Computed values

* [NiBr(H₂O)₅]+ in aqueous media, octahedral, S = 1: ωB97M-V/SMD//B3LYP-D4 with 12 explicit outer waters total IAO charge on the outer water molecules 0.31 e
* [Fe(C₆H₅N₃)(OH)(H₂O)₄]2+ in water, octahedral, sextet, ligand bound by 1 ring N, protonated at ring N; ligand, in any protonation state: benzotriazole: ωB97M-V/SMD//B3LYP-D4 with 12 explicit outer waters (remark: a structure keeps a stray imaginary mode) total IAO charge on the outer water molecules 0.62 e
* [Ta(CHO₂)(OH)₄(H₂O)] in aqueous solution, octahedral, singlet, ligand bound by 1 carboxyl O; ligand, in any protonation state: formate: ωB97M-V/SMD//B3LYP-D4 with 12 explicit outer waters total IAO charge on the outer water molecules 0.17 e
* [PtCl(OH)₅]²⁻(aq), singlet state, octahedral geometry: ωB97M-V/SMD//B3LYP-D4 with 12 explicit outer waters total IAO charge on the outer water molecules -0.77 e
* [Cr(HO₂)₃(H₂O)₃] in aqueous solution, octahedral, quartet, ligand bound by 3 O, protonated at O ×3; ligand, in any protonation state: peroxide: ωB97M-V/SMD//B3LYP-D4 with 12 explicit outer waters total IAO charge on the outer water molecules 0.16 e
* [Ru(C₂H₅O₇P₂)(H₂O)₄] in aqueous solution, octahedral, doublet, ligand bound by 2 phosphoryl O, protonated at alcohol O and phosphoryl O; ligand, in any protonation state: 1-hydroxyethane-1,1-diphosphonate: ωB97M-V/SMD//B3LYP-D4 with 12 explicit outer waters total IAO charge on the outer water molecules 0.26 e
* aqueous [Ru(C6H5N3)(OH)(H2O)4]²⁺, octahedral, doublet, ligand bound by 1 ring N, protonated at ring N; ligand, in any protonation state: benzotriazole: ωB97M-V/SMD//B3LYP-D4 with 12 explicit outer waters total IAO charge on the outer water molecules 0.62 e
* [Co(NCS)(H₂O)₅]+ in aqueous media, octahedral, quartet, ligand bound by 1 N; ligand, in any protonation state: thiocyanate: ωB97M-V/SMD//B3LYP-D4 with 12 explicit outer waters total IAO charge on the outer water molecules 0.44 e
* [Fe(C₂H₄N₄)(OH)(H₂O)₄]2+ in water, octahedral, sextet, ligand bound by 1 ring N, protonated at ring N; ligand, in any protonation state: 3-amino-1,2,4-triazole: ωB97M-V/SMD//B3LYP-D4 with 12 explicit outer waters total IAO charge on the outer water molecules 0.54 e
* [Ta(C₂H₄NO₂)(OH)₄] in aqueous solution, octahedral, singlet, ligand bound by 1 O on N and 1 carbonyl O, protonated at amide N; ligand, in any protonation state: acetohydroxamate: ωB97M-V/SMD//B3LYP-D4 with 12 explicit outer waters total IAO charge on the outer water molecules 0.03 e
* [Ru(C₂H₄NO₂)(OH)(H₂O)₃]+ in aqueous media, octahedral, doublet, ligand bound by 1 amine N and 1 carboxyl O; ligand, in any protonation state: glycinate: ωB97M-V/SMD//B3LYP-D4 with 12 explicit outer waters total IAO charge on the outer water molecules 0.30 e
* [Fe(H₃SiO₄)(H₂O)₅]+ in aqueous media, octahedral, quintet, ligand bound by 1 O, protonated at O ×3; ligand, in any protonation state: silicate: ωB97M-V/SMD//B3LYP-D4 with 12 explicit outer waters total IAO charge on the outer water molecules 0.31 e